## 1L PtSe2/NiSi2(110)
r²SCAN+rVV10 results
work of separation without relaxation: 0.507 J m-2
vertical distance between the monolayer and the surface: 2.87 Å
work function Φ of the contact: 4.80 eV
E_vac(with sheet) − E_vac(without sheet): 0.0901 eV

## trigonal CaZn2P2(0001)/cubic GaAs(111)B
r²SCAN+rVV10 results
work of separation (WoS): 1.10 J m-2
shortest nearest-neighbour distance across the interface: 2.24 Å
dipole-induced potential shift at the interface: 0.179 eV

## InxGa1−xAs (x = 0.4375)–InxAl1−xAs (x = 0.4375) heterointerface, pseudomorphic on In0.9375Al0.0625P(001)
HSE06+SOC results
CBM of In0.4375Al0.5625As relative to In0.4375Ga0.5625As: 0.582 eV
VBM of In0.4375Ga0.5625As relative to In0.4375Al0.5625As: 0.314 eV
calculated energy gap of In0.4375Ga0.5625As: 0.677 eV
calculated energy gap of In0.4375Al0.5625As: 1.57 eV

## interface between Pt2Si and Ga2AsP(001)
r²SCAN with HSE06 band edges results
remark: this method failed a lab check: a barrier's change between two contacts on one III–V crystal; this method failed a lab check: a barrier's change between two nitrides or other such compounds on Si or Ge
n-type barrier height: 1.40 eV
p-type barrier height: 0.406 eV

## cubic CuI(110)/cubic BaTe(100), coincidence cell 2
r²SCAN+rVV10 results
work of separation (WoS): 0.391 J m-2
shortest nearest-neighbour distance across the interface: 2.46 Å
dipole-induced potential shift at the interface: 1.16 eV

## Pt(111) deposited on Ta2O5(100)
r²SCAN+rVV10 with HSE06 band edges results
n-type barrier height: 1.30 eV
measured: Pt on Ta2O5: Schottky barrier for electrons 0.7 eV (film, in Pt/Ta2O5/HfO2-x/Ti memristor stack)

## P21/m HfTe3(001) on I4/mmm NbPd3(001)
r²SCAN+rVV10 results
work of separation (WoS): 2.08 J m-2
shortest nearest-neighbour distance across the interface: 2.58 Å
contact potential difference: 0.157 eV

## Ti gate electrode on Al2O3
r2SCAN results
remark: a learned potential made the glass; this method failed a lab check: effective work function on HfO₂
effective work function: 3.75 eV

## R-3m KLaO2(10-14) on P42/mnm MgF2(100)
r²SCAN+rVV10 results
work of separation (WoS): 0.439 J m-2
shortest nearest-neighbour distance across the interface: 1.94 Å
dipole-induced potential shift at the interface: -1.62 eV

## cubic SrPd2(111)/hexagonal MoSe2(0001)
r²SCAN+rVV10 results
shortest nearest-neighbour distance across the interface: 2.72 Å
dipole-induced potential shift at the interface: -1.52 eV

## hexagonal Co(10-10) contact on tetragonal PrOI(001)
r²SCAN+rVV10 with HSE06 band edges results
remark: this method failed a lab check: a barrier's change between two metals on one substrate; 4f levels left out
n-type barrier height: 1.05 eV
p-type barrier height: 3.27 eV

## tetragonal Ga2AsP(001) [zincblende (100)]/rhombohedral CdCN2(01-12)
r²SCAN+rVV10 results
work of separation (WoS): 0.789 J m-2
shortest nearest-neighbour distance across the interface: 2.04 Å
dipole-induced potential shift at the interface: 0.696 eV

## monoclinic NbAs2(20-1)/cubic CdTe(110)
r²SCAN+rVV10 results
shortest nearest-neighbour distance across the interface: 2.62 Å
dipole-induced potential shift at the interface: 0.732 eV

## stannite Cu2CdSnTe4(101)/rhombohedral Bi2Te2Se(0001)
r²SCAN+rVV10 results
work of separation (WoS): 0.270 J m-2
shortest nearest-neighbour distance across the interface: 3.55 Å
dipole-induced potential shift at the interface: 0.157 eV

## 1L-MoxW1−xTe2 (x = 0.25)/1L-HfSeS
r²SCAN+rVV10 with HSE06 band edges results
remark: unreliable, as it has next to no gap
CBM of Mo0.25W0.75Te2 relative to HfSeS: 1.04 eV

## cubic HfO2(111)/cubic C(110), coincidence cell 2
r²SCAN+rVV10 results
shortest nearest-neighbour distance across the interface: 1.42 Å

## hexagonal Ta2AlC(0001)/hexagonal Ti(10-11), coincidence cell 3
r²SCAN+rVV10 results
work of separation (WoS): 5.30 J m-2
shortest nearest-neighbour distance across the interface: 2.79 Å
contact potential difference: 1.19 eV

## P21/m MoTe2(001) on Pm-3m ScPd3(110)
r²SCAN+rVV10 results
work of separation (WoS): 1.55 J m-2
shortest nearest-neighbour distance across the interface: 2.52 Å
contact potential difference: 0.165 eV

## orthorhombic Sc2Se3(001)/orthorhombic Ca3AsN(100)
r²SCAN+rVV10 results
work of separation (WoS): 0.938 J m-2
shortest nearest-neighbour distance across the interface: 1.97 Å
dipole-induced potential shift at the interface: 2.32 eV

## orthorhombic LaPtGe2 (space group No. 71), (013) surface
r2SCAN results
surface energy σ: 1.15 J m-2

## trigonal Te(10-10)/cubic RbCl(100)
r²SCAN+rVV10 results
work of separation (WoS): 0.204 J m-2
shortest nearest-neighbour distance across the interface: 3.31 Å
dipole-induced potential shift at the interface: 0.589 eV

## hexagonal SrIn2P2(0001)/cubic AgBr(111) interface
r²SCAN+rVV10 with HSE06 band edges results
VBM of SrIn2P2 relative to AgBr: 0.274 eV
CBM of SrIn2P2 relative to AgBr: -0.668 eV

## tetragonal Hf2Si(001)/cubic GeTe(100)
r²SCAN+rVV10 results
shortest nearest-neighbour distance across the interface: 2.45 Å
dipole-induced potential shift at the interface: -0.0701 eV

## orthorhombic P(010)/cubic Si(110) interface, coincidence cell 2
r²SCAN+rVV10 with HSE06 band edges results
VBM of P relative to Si: 1.26 eV
CBM of P relative to Si: 0.539 eV